## monoclinic SrGeNb2O8 in C2/m, #12
PBEsol results
remark: doubtful
electron effective mass: 1.93 mₑ

## Ag2GaBO4 in I-4
LDA results
electron effective mass: 0.30 mₑ

## HfTi2Fe3Al6 in Imm2
HSE06 results
remark: doubtful
electron effective mass: 0.58 mₑ

## Rb2PdF3Br in Amm2
GAM results
remark: doubtful
electron effective mass: 1.53 mₑ

## trigonal CsLaSe2 in P-3m1, #164
LDA results
electron effective mass: 0.55 mₑ

## monoclinic HfSe2Br2 in C2/m, #12
r2SCAN+D3(BJ)-ATM results
electron effective mass: 0.56 mₑ

## SrPb4SeS4 in Imm2
r2SCAN results
remark: doubtful
electron effective mass: 0.40 mₑ

## MgZn5Se6 in Cm
r2SCAN results
electron effective mass: 0.14 mₑ